Computed values

tetragonal MgHf2MnIr2Al2 (space group P-4m2, no. 115)
functional: DFT-r2SCAN
principal component of the electric field gradient at the aluminum site: 0.27 ×10²¹ V/m²
(Vxx − Vyy)/Vzz at the Al site: 0.20
unsigned quadrupole coupling constant (QCC) of Al: 0.957 MHz
Al NQR frequency ν_NQR (highest line): 0.285 MHz

YMgZn4 (space group P6/mmm)
functional: DFT-r2SCAN
principal component of the electric field gradient at the yttrium site: -2.73 ×10²¹ V/m²
(Vxx − Vyy)/Vzz at the Y site: 0.00
principal component of the electric field gradient at the magnesium site: -0.48 ×10²¹ V/m²
(Vxx − Vyy)/Vzz at the Mg site: 0.00
unsigned quadrupole coupling constant (QCC) of Mg: 2.33 MHz
Mg NQR frequency ν_NQR (highest line): 0.698 MHz